Calculated properties

Task: estimate the scalar-relativistic r2SCAN result for a single gas-phase pair of neutral Ni and Pd atoms (lowest electronic state found, head-on collision, vs. center-of-mass energy) (remark: not checked against measurements).
Answer: apsis of the collision at 1000 eV 0.607 Å and apsis of the collision at 3000 eV 0.4354 Å

Q: What does scalar-relativistic Hartree-Fock give for a single gas-phase pair of neutral Ga and Os atoms (lowest electronic state found, head-on collision, vs. center-of-mass energy) (remark: not checked against measurements)?
A: The apsis of the collision at 300 eV is 0.888 Å, the apsis of the collision at 1000 eV is 0.663 Å and the apsis of the collision at 3000 eV is 0.4897 Å.

Q: What does scalar-relativistic ωB97M-V give for a single gas-phase pair of neutral Mn and Zn atoms (lowest electronic state found, head-on collision, vs. center-of-mass energy) (remark: not checked against measurements)?
A: The apsis of the collision at 1 eV is 2.268 Å, the apsis of the collision at 3 eV is 1.928 Å, the apsis of the collision at 10 eV is 1.558 Å, the apsis of the collision at 30 eV is 1.265 Å, the apsis of the collision at 100 eV is 0.976 Å and the apsis of the collision at 300 eV is 0.740 Å.

Q: What does scalar-relativistic r2SCAN give for a single gas-phase pair of neutral F and In atoms (lowest electronic state found, head-on collision, vs. center-of-mass energy) (remark: not checked against measurements)?
A: The apsis of the collision at 1000 eV is 0.4799 Å and the apsis of the collision at 3000 eV is 0.3126 Å.

Task: estimate the scalar-relativistic r2SCAN result for an isolated pair of neutral Ga and Pb atoms (lowest electronic state found, head-on collision, by centre-of-mass energy) (remark: not checked against measurements; lacks spin-orbit coupling, which matters here).
Answer: apsis of the collision at 1 eV 2.004 Å, apsis of the collision at 3 eV 1.881 Å, apsis of the collision at 10 eV 1.666 Å, apsis of the collision at 30 eV 1.430 Å and apsis of the collision at 100 eV 1.163 Å

Task: estimate the scalar-relativistic r2SCAN result for a single gas-phase pair of neutral Cl and La atoms (lowest electronic state found, head-on collision, vs. center-of-mass energy) (remark: not checked against measurements).
Answer: apsis of the collision at 300 eV 0.849 Å, apsis of the collision at 1000 eV 0.589 Å and apsis of the collision at 3000 eV 0.4019 Å

Task: estimate the scalar-relativistic PBE0 result for a single gas-phase pair of neutral Cr and Co atoms (lowest electronic state found, head-on collision, vs. center-of-mass energy) (remark: not checked against measurements).
Answer: apsis of the collision at 1 eV 1.786 Å, apsis of the collision at 3 eV 1.575 Å, apsis of the collision at 10 eV 1.314 Å, apsis of the collision at 30 eV 1.115 Å, apsis of the collision at 100 eV 0.898 Å and apsis of the collision at 300 eV 0.698 Å

Task: estimate the scalar-relativistic r2SCAN result for an isolated pair of neutral Br and W atoms (lowest electronic state found, head-on collision, by centre-of-mass energy) (remark: not checked against measurements).
Answer: apsis of the collision at 300 eV 0.919 Å, apsis of the collision at 1000 eV 0.679 Å and apsis of the collision at 3000 eV 0.503 Å

Q: What does scalar-relativistic r2SCAN give for a single gas-phase pair of neutral Tc and Ta atoms (lowest electronic state found, head-on collision, vs. center-of-mass energy) (remark: not checked against measurements; r2SCAN's free Tc atom has a configuration that isn't the lowest in CCSD(T); lacks spin-orbit coupling, which matters here)?
A: The apsis of the collision at 1 eV is 1.614 Å, the apsis of the collision at 3 eV is 1.575 Å, the apsis of the collision at 10 eV is 1.484 Å, the apsis of the collision at 30 eV is 1.344 Å and the apsis of the collision at 100 eV is 1.139 Å.

Q: What does scalar-relativistic LDA give for a single gas-phase pair of neutral F and Bi atoms (lowest electronic state found, head-on collision, vs. center-of-mass energy) (remark: not checked against measurements)?
A: The apsis of the collision at 300 eV is 0.747 Å, the apsis of the collision at 1000 eV is 0.526 Å and the apsis of the collision at 3000 eV is 0.357 Å.

Q: What does scalar-relativistic r2SCAN give for a single gas-phase pair of neutral Zr and Pt atoms (lowest electronic state found, head-on collision, vs. center-of-mass energy) (remark: not checked against measurements; r2SCAN's free Zr atom has a configuration that isn't the lowest in CCSD(T); lacks spin-orbit coupling, which matters here)?
A: The apsis of the collision at 1 eV is 1.731 Å, the apsis of the collision at 3 eV is 1.685 Å, the apsis of the collision at 10 eV is 1.574 Å, the apsis of the collision at 30 eV is 1.408 Å and the apsis of the collision at 100 eV is 1.175 Å.

Task: estimate the scalar-relativistic MP2 result for a single gas-phase pair of neutral S and Cl atoms (lowest electronic state found, head-on collision, vs. center-of-mass energy) (remark: not checked against measurements).
Answer: apsis of the collision at 1000 eV 0.434 Å and apsis of the collision at 3000 eV 0.2704 Å

Q: What does scalar-relativistic CCSD(T) give for a single gas-phase pair of neutral Be and In atoms (lowest electronic state found, head-on collision, vs. center-of-mass energy) (remark: not checked against measurements)?
A: The apsis of the collision at 1000 eV is 0.3658 Å and the apsis of the collision at 3000 eV is 0.228 Å.

Task: estimate the scalar-relativistic CCSD(T) result for a single gas-phase pair of neutral Mg and Ge atoms (lowest electronic state found, head-on collision, vs. center-of-mass energy) (remark: not checked against measurements).
Answer: apsis of the collision at 1 eV 1.972 Å, apsis of the collision at 3 eV 1.801 Å, apsis of the collision at 10 eV 1.515 Å, apsis of the collision at 30 eV 1.193 Å, apsis of the collision at 100 eV 0.897 Å and apsis of the collision at 300 eV 0.680 Å

Task: estimate the scalar-relativistic CCSD(T) result for an isolated pair of neutral Ne and Ir atoms (lowest electronic state found, head-on collision, by centre-of-mass energy) (remark: not checked against measurements; lacks spin-orbit coupling, which matters here; less sure, as one determinant describes the pair poorly).
Answer: apsis of the collision at 1 eV 2.100 Å and apsis of the collision at 100 eV 0.963 Å

Task: estimate the scalar-relativistic LDA result for a single gas-phase pair of neutral Ni and W atoms (lowest electronic state found, head-on collision, vs. center-of-mass energy) (remark: not checked against measurements; lacks spin-orbit coupling, which matters here).
Answer: apsis of the collision at 1 eV 1.611 Å, apsis of the collision at 3 eV 1.555 Å, apsis of the collision at 10 eV 1.433 Å, apsis of the collision at 30 eV 1.267 Å and apsis of the collision at 100 eV 1.052 Å